Computed values

[ωB97X-D3(BJ)] the gas-phase ligand exchange Mo((CH3)3CN)2(N(CH3)2)2 + AlH3 → MoH((CH3)3CN)2(N(CH3)2) + AlH2(N(CH3)2): new Mo–H bond length in the first product = 1.72 Å, BO_Mayer(Mo–H) of the new bond in product 1 = 0.90, Hirshfeld charge of Mo in the first product = 0.65 e, length of the new aluminum–nitrogen bond in the second reaction product = 1.77 Å, second-product Mayer bond order for the newly created Al–N bond = 1.20, Al Hirshfeld charge (product 2) = 0.49 e